formula & case & functional & remark & result \\
\hline
dissociation of adsorbed SiH$_{2}$I$_{2}$ into adsorbed SiHI$_{2}$ and H on the Br-covered, Si-terminated NbSi$_{2}$(10$\bar{1}$2) surface (6.5 Br nm⁻²) & periodic surface cell of 1.53 square nanometres & harmonic transition-state theory on r2SCAN+rVV10//rev-vdW-DF2 & the same calculation in rev-vdW-DF2 missed its lab check on clean surfaces' barriers; the surface itself rearranges; the layer rearranges into a higher form than its reference, and a lower one may exist; the barrier may be far too high, as the top wasn't joined to the reactant; no saddle, as the path falls straight to the products & log10 of the forward rate constant in s⁻¹ (200 °C) -1.7; log10 of the forward rate constant in s⁻¹ (300 °C) 0.8; log10 of the forward rate constant in s⁻¹ (400 °C) 2.6; log10 of the backward rate constant in s⁻¹ (300 °C, per site at unit coverages) 3.3; log10 of the reaction probability per collision from the gas (300 °C, if the layer doesn't block it) -12.3 \\
breakdown of CHCHCCHCC already adsorbed on iridium (100) into CCHCC* and C$_{2}$H$_{2}$* & - & harmonic transition-state theory on rev-vdW-DF2 & this method missed its lab check on barriers & log10 of the forward rate constant in s⁻¹ (200 °C) -0.1; log10 of the forward rate constant in s⁻¹ (300 °C) 2.2; log10 of the forward rate constant in s⁻¹ (400 °C) 3.9; log10 of the backward rate constant in s⁻¹ (300 °C, per site at unit coverages) 2.1 \\
elementary step CH$_{2}$NH* → CHNH* + H* at the Al/Ru-terminated (110) surface of RuAl & - & harmonic transition-state theory on RPBE//rev-vdW-DF2 & - & log10 of the forward rate constant in s⁻¹ (200 °C) 13.0; log10 of the forward rate constant in s⁻¹ (300 °C) 13.1; log10 of the forward rate constant in s⁻¹ (400 °C) 13.1; log10 of the backward rate constant in s⁻¹ (300 °C, per site at unit coverages) 7.8; log10 of the reaction probability per collision from the gas (300 °C) 0.0 \\
surface reaction MoBr$_{4}$(ad) → MoBr$_{3}$(ad) + Br(ad) on the Si termination of tetragonal MoSi$_{2}$(112) in the presence of preadsorbed Si (16.9 atoms per nm²) & periodic surface cell of 1.24 square nanometres & harmonic transition-state theory on RPBE//rev-vdW-DF2 & the surface itself rearranges; the layer rearranges into a lower form than its reference; an adsorbed state may be short-lived; the layer has a lower arrangement that the search missed; the saddle has no imaginary mode on a rigid slab; counts from the reactant's rearranged layer; may be too fast, as any rise to the separated fragments isn't counted & log10 of the forward rate constant in s⁻¹ (200 °C) 12.3; log10 of the forward rate constant in s⁻¹ (300 °C) 12.4; log10 of the forward rate constant in s⁻¹ (400 °C) 12.4 \\
the reaction cyclo[CCH2CHCHCHCH2CH2CH]* → cyclo[CCHCH2CH2CHCHCHCH]* + H* on Al/Cu-terminated θ-CuAl2(101) & - & harmonic transition-state theory on r2SCAN+rVV10//rev-vdW-DF2 & the same calculation in rev-vdW-DF2 missed its lab check on barriers & log10 of the forward rate constant in s⁻¹ (200 °C) 1.7; log10 of the forward rate constant in s⁻¹ (300 °C) 3.7; log10 of the forward rate constant in s⁻¹ (400 °C) 5.1; log10 of the backward rate constant in s⁻¹ (300 °C, per site at unit coverages) 4.3 \\
elementary step MoO$_{2}$I$_{2}$* → MoOI$_{2}$* + O* on B-covered Mo(321) with 16.2 preadsorbed B atoms per nm² & periodic surface cell of 1.11 square nanometres & harmonic transition-state theory on RPBE//rev-vdW-DF2 & it may split as it lands; the saddle has no imaginary mode on a rigid slab; the surface itself rearranges; the search may have missed a lower arrangement of the layer; may be too fast, as any rise to the separated fragments isn't counted & log10 of the forward rate constant in s⁻¹ (200 °C) 4.8; log10 of the forward rate constant in s⁻¹ (300 °C) 6.1; log10 of the forward rate constant in s⁻¹ (400 °C) 7.1 \\
surface reaction Mo(NH$_{3}$)I$_{3}$(ads) → Mo(NH$_{2}$)I$_{3}$(ads) + H(ads) on the Mo/N-terminated (001) plane of β-Mo$_{2}$N & - & harmonic transition-state theory on optB88-vdW//rev-vdW-DF2 & the same calculation in rev-vdW-DF2 missed its lab check on barriers; close to its periodic image, so may depend on the cell's size; only an estimate, as no saddle converged & log10 of the forward rate constant in s⁻¹ (200 °C) 7.2; log10 of the forward rate constant in s⁻¹ (300 °C) 8.2; log10 of the forward rate constant in s⁻¹ (400 °C) 8.9 \\
HCl* decomposition into Cl* + H* on aluminum/rhodium-terminated RhAl(110) with 7.9 phosphorus atoms per nm² already adsorbed & periodic surface cell of 1.01 square nanometres & harmonic transition-state theory on r2SCAN+rVV10//rev-vdW-DF2 & the same calculation in rev-vdW-DF2 missed its lab check on clean surfaces' barriers; the layer has a lower arrangement that the search missed; the surface itself rearranges; the search may have missed a lower arrangement of the layer & log10 of the forward rate constant in s⁻¹ (200 °C) 12.0; log10 of the forward rate constant in s⁻¹ (300 °C) 11.9; log10 of the forward rate constant in s⁻¹ (400 °C) 11.9; log10 of the reaction probability per collision from the gas (300 °C) -0.1 \\
reaction Ru(PhEt)(chd)* → Ru(PhEt)* + chd* on Ru(0001) precovered with 0.6 PhEt per nm² & 1.59 nm² cell, PhEt: ethylbenzene, chd: 1,3-cyclohexadiene & harmonic transition-state theory on rev-vdW-DF2 & this method missed its lab check on clean surfaces' barriers; the barrier may be too high, as the path starts above the reactants' lowest state; may be too fast, as any rise to the separated fragments isn't counted; further bonds break past the saddle & log10 of the forward rate constant in s⁻¹ (200 °C) -26.9; log10 of the forward rate constant in s⁻¹ (300 °C) -19.6; log10 of the forward rate constant in s⁻¹ (400 °C) -14.5; log10 of the reaction probability per collision from the gas (300 °C, if the layer doesn't block it) -22.7 \\
surface reaction ZrBr$_{4}$* + AlH$_{3}$* → AlH$_{3}$Br* + ZrBr$_{3}$* on Al-terminated D0_23-ZrAl$_{3}$(110) & - & harmonic transition-state theory on rev-vdW-DF2 & this method missed its lab check on barriers; the barrier may be too low, as DFT didn't follow the whole path; a much lower path may exist & log10 of the forward rate constant in s⁻¹ (200 °C, per site at unit coverages) -2.8; log10 of the forward rate constant in s⁻¹ (300 °C, per site at unit coverages) -0.1; log10 of the forward rate constant in s⁻¹ (400 °C, per site at unit coverages) 1.8; log10 of the backward rate constant in s⁻¹ (300 °C, per site at unit coverages) 5.3 \\
the reaction RuCl2(CO)3* → RuCl2(CO)2* + CO* on Ru/Si-terminated CsCl-type RuSi(110) precovered with 3.1 N(CH3)2 per nm² & 0.97 nm² cell & harmonic transition-state theory on RPBE//rev-vdW-DF2 & the surface itself rearranges; the layer rearranges into a higher form than its reference, and a lower one may exist; may be too fast, as any rise to the separated fragments isn't counted; further bonds break past the saddle & log10 of the forward rate constant in s⁻¹ (200 °C) 7.9; log10 of the forward rate constant in s⁻¹ (300 °C) 8.7; log10 of the forward rate constant in s⁻¹ (400 °C) 9.3; log10 of the reaction probability per collision from the gas (300 °C, if the layer doesn't block it) -10.1 \\
reaction Ni(EtCp)* + H* → Ni* + EtCpH* on Al-terminated Ni2Al3(10-11) & EtCpH: 1-ethylcyclopentadiene & harmonic transition-state theory on rev-vdW-DF2 & this method missed its lab check on barriers; the surface itself rearranges; the saddle is only one stage's, and another may be higher; DFT didn't follow the whole path & log10 of the forward rate constant in s⁻¹ (200 °C, per site at unit coverages) -16.9; log10 of the forward rate constant in s⁻¹ (300 °C, per site at unit coverages) -11.9; log10 of the forward rate constant in s⁻¹ (400 °C, per site at unit coverages) -8.3 \\
reaction Co(tmeda)Cl2* → Co(CH3N(CH2)CH2CH2N(CH3)CH3)Cl2* + H* on Si-terminated CoSi2(111) precovered with 8.1 Cl per nm² & 1.49 nm² cell, tmeda: tetramethylethylenediamine & harmonic transition-state theory on rev-vdW-DF2 & this method missed its lab check on clean surfaces' barriers; the surface itself rearranges; the barrier may be far too high, as the path may not begin at the reactant's lowest pose; may be too fast, as any rise to the separated fragments isn't counted & log10 of the forward rate constant in s⁻¹ (200 °C) -12.9; log10 of the forward rate constant in s⁻¹ (300 °C) -8.7; log10 of the forward rate constant in s⁻¹ (400 °C) -5.7 \\
reaction Si2H6* → SiH3SiH2* + H* on Si-terminated IrSi(011) (axes b < a < c) precovered with 4.4 PF3 per nm² & periodic surface cell of 1.57 square nanometres & harmonic transition-state theory on rev-vdW-DF2 & this method missed its lab check on clean surfaces' barriers; the saddle has no imaginary mode on a rigid slab & log10 of the forward rate constant in s⁻¹ (200 °C) 9.3; log10 of the forward rate constant in s⁻¹ (300 °C) 9.5; log10 of the forward rate constant in s⁻¹ (400 °C) 9.7 \\
SiN(CH$_{3}$)$_{2}$* dissociation into N(CH$_{3}$)$_{2}$* and Si* on the Si/Ti-terminated Ti$_{5}$Si$_{3}$(0001) surface & - & harmonic transition-state theory on rev-vdW-DF2 & this method missed its lab check on barriers; the program warned about an electronic state & log10 of the forward rate constant in s⁻¹ (200 °C) 3.7; log10 of the forward rate constant in s⁻¹ (300 °C) 5.4; log10 of the forward rate constant in s⁻¹ (400 °C) 6.6; log10 of the backward rate constant in s⁻¹ (300 °C, per site at unit coverages) 2.9 \\
reaction Ti(NH2)Cp2* → TiCp2* + NH2* on N/Ti-terminated TiN(100) & - & harmonic transition-state theory on rev-vdW-DF2 & this method missed its lab check on barriers & log10 of the forward rate constant in s⁻¹ (200 °C) -3.9; log10 of the forward rate constant in s⁻¹ (300 °C) -0.9; log10 of the forward rate constant in s⁻¹ (400 °C) 1.3; log10 of the backward rate constant in s⁻¹ (300 °C, per site at unit coverages) 10.2 \\
acac release from adsorbed SiCl$_{2}$OC(CH$_{3}$)(CHC(CH$_{3}$)(O)) to give adsorbed acac and adsorbed SiCl$_{2}$ on Sc/Si-terminated ScSi(010) (axes c < a < b) & acac: acetylacetonate & harmonic transition-state theory on rev-vdW-DF2 & this method missed its lab check on barriers; the barrier may be too low, as DFT didn't follow the whole path & log10 of the forward rate constant in s⁻¹ (200 °C) 5.2; log10 of the forward rate constant in s⁻¹ (300 °C) 6.7; log10 of the forward rate constant in s⁻¹ (400 °C) 7.8; log10 of the backward rate constant in s⁻¹ (300 °C, per site at unit coverages) 0.9 \\
SiH$_{4}$* scission to SiH$_{3}$* + H* on Si-terminated RhSi (011) (MnP structure type, axis convention b < a < c) precovered by 8.8 Cl nm⁻² & periodic surface cell of 1.58 square nanometres & harmonic transition-state theory on rev-vdW-DF2 & this method missed its lab check on clean surfaces' barriers; the saddle is mainly another motion than the bond's breaking & log10 of the forward rate constant in s⁻¹ (200 °C) 7.4; log10 of the forward rate constant in s⁻¹ (300 °C) 8.0; log10 of the forward rate constant in s⁻¹ (400 °C) 8.3; log10 of the backward rate constant in s⁻¹ (300 °C, per site at unit coverages) 0.8 \\
reaction Rh(MeCp)(chd)* → Rh(cyclo[C(CH2)CHCHCHCH])(chd)* + H* on Rh(111) precovered with 5.7 NH per nm² & 1.57 nm² cell, chd: 1,3-cyclohexadiene & harmonic transition-state theory on RPBE//rev-vdW-DF2 & the barrier may be far too high, as the path may not begin at the reactant's lowest pose; may be too fast, as any rise to the separated fragments isn't counted; the reactant is unbound in this method, so this means little & log10 of the forward rate constant in s⁻¹ (200 °C) -7.2; log10 of the forward rate constant in s⁻¹ (300 °C) -3.7; log10 of the forward rate constant in s⁻¹ (400 °C) -1.2 \\
the reaction NiCp(NO)* → Ni(cyclo[CCHCHCHCH])(NO)* + H* on Al/Ni-terminated NiAl(110) precovered with 2.1 CH3CH(CH2)CH3 per nm² & 0.94 nm² cell & harmonic transition-state theory on r2SCAN+rVV10//rev-vdW-DF2 & the same calculation in rev-vdW-DF2 missed its lab check on clean surfaces' barriers; may be too fast, as any rise to the separated fragments isn't counted & log10 of the forward rate constant in s⁻¹ (200 °C) -4.0; log10 of the forward rate constant in s⁻¹ (300 °C) -1.0; log10 of the forward rate constant in s⁻¹ (400 °C) 1.1; log10 of the reaction probability per collision from the gas (300 °C, if the layer doesn't block it) 0.0 \\
Al(CH$_{3}$)$_{2}$ClI* → Al(CH$_{3}$)$_{2}$I* + Cl* on Al/Cu-terminated η2-CuAl(001) (axes b < c < a) & - & harmonic transition-state theory on r2SCAN+rVV10//rev-vdW-DF2 & the same calculation in rev-vdW-DF2 missed its lab check on barriers & log10 of the forward rate constant in s⁻¹ (200 °C) 5.5; log10 of the forward rate constant in s⁻¹ (300 °C) 6.7; log10 of the forward rate constant in s⁻¹ (400 °C) 7.6; log10 of the backward rate constant in s⁻¹ (300 °C, per site at unit coverages) 4.5 \\
dissociation of adsorbed SiH$_{2}$I$_{2}$ into adsorbed SiHI$_{2}$ and H on the Br-covered, Si-terminated Mo$_{3}$Si(110) surface (7.4 Br nm⁻²) & periodic surface cell of 1.35 square nanometres & harmonic transition-state theory on optB88-vdW//rev-vdW-DF2 & the same calculation in rev-vdW-DF2 missed its lab check on clean surfaces' barriers; the layer rearranges into a higher form than its reference, and a lower one may exist; only an estimate, as no saddle converged & log10 of the forward rate constant in s⁻¹ (200 °C) 1.1; log10 of the forward rate constant in s⁻¹ (300 °C) 3.1; log10 of the forward rate constant in s⁻¹ (400 °C) 4.5 \\
Zn(C$_{2}$H$_{5}$)_ads + H_ads → Zn_ads + C$_{2}$H$_{6}$_ads on the (111) surface of platinum & - & harmonic transition-state theory on optB88-vdW//rev-vdW-DF2 & the same calculation in rev-vdW-DF2 missed its lab check on barriers & log10 of the forward rate constant in s⁻¹ (200 °C, per site at unit coverages) 2.7; log10 of the forward rate constant in s⁻¹ (300 °C, per site at unit coverages) 4.4; log10 of the forward rate constant in s⁻¹ (400 °C, per site at unit coverages) 5.6; log10 of the backward rate constant in s⁻¹ (300 °C, per site at unit coverages) 2.9 \\
dissociation of SiH$_{3}$OCH$_{3}$* into SiH$_{2}$OCH$_{3}$* and H* on the Si-terminated HfSi(210) surface (lattice parameters b < c < a) & - & harmonic transition-state theory on r2SCAN+rVV10//rev-vdW-DF2 & the same calculation in rev-vdW-DF2 missed its lab check on barriers & log10 of the forward rate constant in s⁻¹ (200 °C) 12.0; log10 of the forward rate constant in s⁻¹ (300 °C) 12.2; log10 of the forward rate constant in s⁻¹ (400 °C) 12.4; log10 of the backward rate constant in s⁻¹ (300 °C, per site at unit coverages) 11.6; log10 of the reaction probability per collision from the gas (300 °C) 0.0 \\
dissociation of adsorbed SiH$_{3}$I into SiH$_{2}$I* and H* on Si-terminated Mo$_{5}$Si$_{3}$(110) & - & harmonic transition-state theory on r2SCAN+rVV10//rev-vdW-DF2 & the same calculation in rev-vdW-DF2 missed its lab check on barriers; it probably has a faster way to split; no saddle, as the path falls straight to the products & log10 of the forward rate constant in s⁻¹ (200 °C) 10.9; log10 of the forward rate constant in s⁻¹ (300 °C) 11.2; log10 of the forward rate constant in s⁻¹ (400 °C) 11.5; log10 of the backward rate constant in s⁻¹ (300 °C, per site at unit coverages) 4.7; log10 of the reaction probability per collision from the gas (300 °C) 0.0 \\
the reaction Al(CH3)2* → Al(CH3)* + CH3* on Al/Co-terminated CoAl(110) precovered with 14.3 Al per nm² & 0.91 nm² cell & harmonic transition-state theory on RPBE//rev-vdW-DF2 & an adsorbed state may be short-lived; no saddle, as the path falls straight to the products & log10 of the forward rate constant in s⁻¹ (200 °C) 12.3; log10 of the forward rate constant in s⁻¹ (300 °C) 12.3; log10 of the forward rate constant in s⁻¹ (400 °C) 12.2 \\
the reaction Hf(MeCp)2* + H* → Hf(MeCp)* + MeCpH* on Hf/N-terminated HfN(100) & MeCpH: 1-methylcyclopentadiene & harmonic transition-state theory on optB88-vdW//rev-vdW-DF2 & the same calculation in rev-vdW-DF2 missed its lab check on barriers; only an estimate, as no saddle converged & log10 of the forward rate constant in s⁻¹ (200 °C, per site at unit coverages) -3.6; log10 of the forward rate constant in s⁻¹ (300 °C, per site at unit coverages) -0.7; log10 of the forward rate constant in s⁻¹ (400 °C, per site at unit coverages) 1.4; log10 of the backward rate constant in s⁻¹ (300 °C, per site at unit coverages) 6.7 \\
the reaction NiCp(NO)* → Ni(cyclo[CCHCHCHCH])(NO)* + H* on Ni-terminated δ-Ni2Si(100) (axes b < a < c) precovered with 2.9 N(CH3)2 per nm² & 1.05 nm² cell & harmonic transition-state theory on RPBE//rev-vdW-DF2 & the layer rearranges into a higher form than its reference, and a lower one may exist; an adsorbate's ring lies on the surface, and has nearly left its metal; the surface itself rearranges; may be too fast, as any rise to the separated fragments isn't counted & log10 of the forward rate constant in s⁻¹ (200 °C) 5.1; log10 of the forward rate constant in s⁻¹ (300 °C) 6.7; log10 of the forward rate constant in s⁻¹ (400 °C) 7.9 \\
reaction Ni(iPr-dad)2* → Ni(CH3CH(CH3)NCHCHNC(CH3)CH3)(iPr-dad)* + H* on Ni/Si-terminated NiSi(111) precovered with 3.9 Cl per nm² & 1.54 nm² cell, iPr-dad: 1,4-diisopropyl-1,4-diazabutadiene & harmonic transition-state theory on optB88-vdW//rev-vdW-DF2 & the same calculation in rev-vdW-DF2 missed its lab check on clean surfaces' barriers; includes a transfer of charge that depends on the cell, and is probably overstated; the layer rearranges into a higher form than its reference, and a lower one may exist; the search may have missed a lower arrangement of the layer; may be too fast, as any rise to the separated fragments isn't counted & log10 of the forward rate constant in s⁻¹ (200 °C) 6.6; log10 of the forward rate constant in s⁻¹ (300 °C) 7.5; log10 of the forward rate constant in s⁻¹ (400 °C) 8.1 \\
dissociation of adsorbed Ta(CH$_{3}$)$_{2}$(NH) to adsorbed Ta(CH$_{3}$)$_{2}$ and NH on N-terminated ε-TaN(10$\bar{1}$1) & - & harmonic transition-state theory on r2SCAN+rVV10//rev-vdW-DF2 & the same calculation in rev-vdW-DF2 missed its lab check on barriers; the saddle has no imaginary mode on a rigid slab & log10 of the forward rate constant in s⁻¹ (200 °C) 0.7; log10 of the forward rate constant in s⁻¹ (300 °C) 2.8; log10 of the forward rate constant in s⁻¹ (400 °C) 4.2; log10 of the backward rate constant in s⁻¹ (300 °C, per site at unit coverages) 7.6 \\
the reaction TiI4* + SiI3* → TiI3* + SiI4* on Si/Ti-terminated C54-TiSi2(131) (axes a < b < c) & - & harmonic transition-state theory on RPBE//rev-vdW-DF2 & only an estimate, as no saddle converged; a reactant or product has no intact minimum & log10 of the forward rate constant in s⁻¹ (200 °C, per site at unit coverages) -0.3; log10 of the forward rate constant in s⁻¹ (300 °C, per site at unit coverages) 2.0; log10 of the forward rate constant in s⁻¹ (400 °C, per site at unit coverages) 3.5 \\